First-principles data

compound  symmetry  system  functional  remark  result
In$_3$As$_2$Sb  No. 8  cadmium-for-indium substitution (site 4 of 6), 8.33% Cd  DFT-r2SCAN  -  theoretical energy gap between occupied and unoccupied states 0.000 eV
2H-MoSe$_2$  -  neutral molybdenum vacancy defect, 24-atom cell  PBE+D3(BJ)  -  theoretical energy gap between occupied and unoccupied states 0.000 eV
ordered Sn$_{0.5}$Ge$_{1.5}$SiN$_4$  No. 6  gallium-for-silicon substitution (site 1 of 2), 1 in 4  DFT-PBE  -  theoretical energy gap between occupied and unoccupied states 0.000 eV
InAlSe$_3$  No. 161  neutral indium vacancy defect, 30-atom cell  PW91  -  theoretical energy gap between occupied and unoccupied states 0.000 eV
CsPbBr$_3$  No. 140  neutral lead vacancy defect, 30-atom cell  DFT-PBE  -  theoretical energy gap between occupied and unoccupied states 0.045 eV
graphite (C)  No. 194  neutral carbon vacancy (site 2 of 2), 48-atom cell  DFT-HSE06  -  theoretical energy gap between occupied and unoccupied states 0.000 eV
Y2O3  R-3c  neutral H interstitial, 30-atom cell  HSE06@PBE  -  theoretical energy gap between occupied and unoccupied states 2.607 eV; net μ$_{spin}$ per cell 1 Bohr magnetons; maximum atom-resolved spin moment 0.169 Bohr magnetons
YPtBi  R3m  under -1.5% of biaxial strain in the (111) plane  DFT-PBE  -  theoretical energy gap between occupied and unoccupied states 0.000 eV
ordered Ge$_{0.875}$Sn$_{0.125}$  No. 156  neutral germanium vacancy defect (site 3 of 7), 32-atom cell  DFT-PBE  -  theoretical energy gap between occupied and unoccupied states 0.000 eV
CrOCl  -  selenium-for-chlorine substitution in a sheet, 25% Se  DFT (LDA)  -  theoretical energy gap between occupied and unoccupied states 0.000 eV
TiSiC2  P3m1  neutral Si vacancy (site 3 of 4), 48-atom cell  DFT-PBEsol  doubtful: the moment doesn't fit the electron count, so bands are partly filled on this k-mesh  theoretical energy gap between occupied and unoccupied states 0.000 eV
PbGe$_2$SiO$_8$  No. 5  nitrogen-for-oxygen substitution (site 4 of 4), 12.5% N  HSE06@PBE  -  theoretical energy gap between occupied and unoccupied states 2.737 eV; net μ$_{spin}$ per cell 1 Bohr magnetons; maximum atom-resolved spin moment 0.334 Bohr magnetons
SnC  No. 186  boron-for-carbon substitution (site 2 of 2), 25% B  MS2  -  theoretical energy gap between occupied and unoccupied states 0.000 eV
ordered In$_{0.75}$Ga$_{0.25}$P$_{0.25}$As$_{0.75}$  No. 25  neutral phosphorus antisite on the indium site (next to 4 As), 32-atom cell  DFT-PBEsol  -  theoretical energy gap between occupied and unoccupied states 0.000 eV
ordered Ga$_{0.6}$Al$_{0.4}$As$_{0.4}$Sb$_{0.6}$  No. 8  neutral gallium antisite on the aluminum site, 30-atom cell  DFT-PBEsol  -  theoretical energy gap between occupied and unoccupied states 0.190 eV
Bi3TeSe2  P3m1  neutral Se vacancy (site 3 of 4), 36-atom cell  rev-vdW-DF2  -  theoretical energy gap between occupied and unoccupied states 0.132 eV
Hg$_3$STe$_2$  No. 156  neutral mercury antisite on the sulfur site, 24-atom cell  DFT-HSE06  -  theoretical energy gap between occupied and unoccupied states 0.114 eV
Na2MgPb  P63/mmc  neutral Pb vacancy, 32-atom cell  DFT-r2SCAN  doubtful: the moment doesn't fit the electron count, so bands are partly filled on this k-mesh  theoretical energy gap between occupied and unoccupied states 0.000 eV
ordered HgS$_{0.8}$Te$_{0.2}$  No. 119  arsenic-for-sulfur substitution (site 2 of 2), 12.5% As  optB86b-vdW  -  theoretical energy gap between occupied and unoccupied states 0.000 eV
Al$_3$BAs$_4$  No. 160  neutral aluminum vacancy defect (site 3 of 3), 32-atom cell  rSCAN  -  theoretical energy gap between occupied and unoccupied states 0.000 eV
rutile MnF$_2$  No. 136  iron-for-manganese substitution, 1 in 8  PBEsol+U  -  theoretical energy gap between occupied and unoccupied states 1.961 eV
ordered Sn$_{0.125}$Si$_{0.875}$  No. 35  neutral silicon vacancy defect (site 2 of 5), 24-atom cell  HSEsol  -  theoretical energy gap between occupied and unoccupied states 0.062 eV
SiGe  Cm  Bi substituting for Ge (site 4 of 5), 6.67% Bi  DFT-PBEsol  -  theoretical energy gap between occupied and unoccupied states 0.000 eV
Al$_3$PAsSb  No. 156  selenium-for-phosphorus substitution, 1 in 4  DFT-HSE06  -  theoretical energy gap between occupied and unoccupied states 0.000 eV
laitakarite (Bi$_4$Se$_3$)  No. 166  neutral selenium vacancy defect (6-fold site), 28-atom cell  PBEsol+D3  -  theoretical energy gap between occupied and unoccupied states 0.000 eV
SrSiO3  Pm-3m  neutral O vacancy, 40-atom cell  HSE06@PBE  -  theoretical energy gap between occupied and unoccupied states 2.092 eV
In3Al2As5  R3m  -  DFT (LDA)  -  theoretical energy gap between occupied and unoccupied states 0.073 eV
In3Ga3PAs5  R3  Pb substituting for In (site 3 of 3), 1 in 12  DFT-PBEsol  -  theoretical energy gap between occupied and unoccupied states 0.000 eV
ordered MgGe$_{0.5}$Si$_{0.5}$O$_3$  No. 146  aluminum-for-silicon substitution, 1 in 4  B3LYP  -  theoretical energy gap between occupied and unoccupied states 0.000 eV; net μ$_{spin}$ per cell 1 Bohr magnetons; maximum atom-resolved spin moment 0.082 Bohr magnetons
In2AlAs3  P3m1  -  DFT-PBEsol  -  theoretical energy gap between occupied and unoccupied states 0.196 eV
4H-Ge  P63/mmc  Al substituting for Ge (site 1 of 2), 1 in 32  GFN1-xTB (tight binding)  -  theoretical energy gap between occupied and unoccupied states 0.000 eV
BiIr2NbS8  -  sheet  DFT (LDA)  -  theoretical energy gap between occupied and unoccupied states 0.150 eV